DFT results

## tetragonal germanium in P4₃2₁2, Pd_Ge (site 1 of 2), 1 in 48
HSE06 results
calculated gap between the highest occupied and lowest unoccupied levels: 0.170 eV

## high-pressure δ-vanadia, Cl_O (site 1 of 3), 5% Cl
GGA-PBEsol results
length of lattice vector a: 12.15 angstrom
lattice parameter b: 4.650 angstrom
unit-cell parameter c: 5.367 angstrom
⟨dNN⟩ (dopant site, 2-fold coordination): 2.287 angstrom
ΔV_atom/V_atom: 4.488 %

## orthorhombic ZnGaNO in Pca2₁, Ti_Ga, 1 in 8
HSE06 results
remark: doubtful: it includes the strain energy of another functional's geometry
substitution energy E_sub: -1.02 eV

## (110) orthorhombic BaScAgS₂Se surface in Cmcm, 11.5 Å film
GGA-PBEsol results
CBM depth below vacuum: 3.26 eV

## (112̄0) trigonal NiPtBi₂ surface in P3̄m1, 4.3 Å film
HSE06 results
remark: doubtful: it includes the strain energy of another functional's geometry
surface energy per unit area: 0.51 J/m²

## VPd6Cu5 in Cmmm, (010) surface, 11.7 Å film
HSE06 results
vacuum work function: 4.58 eV

## (100) tetragonal YCu₄As₂ surface in P4₂/mnm, 11.0 Å film
r²SCAN results
density of states within about 0.2 eV of the Fermi energy: 0.233 states/eV per atom

## Ni₃Bi₂Te₂, (001)-oriented film, about 12 Å thick (on the ordered crystal's own axes), with Sb for the outermost Bi
HISS results
calculated band gap: 0.00 eV

## tetragonal Ba₂F₂BrI in P4mm, neutral Vac_F, 24-atom cell
r²SCAN results
net magnetic moment of the simulation cell (spin only): 1 μB
largest local magnetic moment (spin contribution): 0.042 μB

## SrTiO3 in R-3, (11-20) surface, 8.0 Å film
GGA-PBEsol results
CBM depth below vacuum: 2.41 eV
measured: SrTiO3 (Pm-3m): electron affinity 3.9 eV

## Ta6AlGe in Pm-3, As substituting for Ge, 1 in 4
r²SCAN results
substitution energy E_sub: -0.20 eV

## rhombohedral Hf₂V₃Rh in R3̄m, neutral Hf_V, 24-atom cell, from the pure elements
r2SCAN+SOC results
remark: doubtful: it includes the strain energy of another functional's geometry
formation enthalpy: 0.78 eV